Simulation summary

Calculations on a H interstitial defect in MgNi2P2 (I4/mmm, #139) with DFT-r2SCAN yield a single-atom hydrogen binding energy in the host of -1.10 eV, a volume occupied by a single inserted H atom of 4.1 Å3 and a change in total cell magnetisation on addition of one hydrogen atom of 0.00 μB.